According to HISS, In3Al2P3As2 in R3m (at 1.5 GPa) has an average volume per atom of 24 Å³/atom.

According to PBEsol, BeHg2Zn2Se5 in I-4m2, #119 has an average volume per atom of 23 Å³/atom.

According to WC, CuHf2As3 in P-4m2, #115 has an average volume per atom of 18 Å³/atom.

According to MACE-MPA-0 (machine-learned potential), InSiP in R3m, #160 has an average volume per atom of 25 Å³/atom.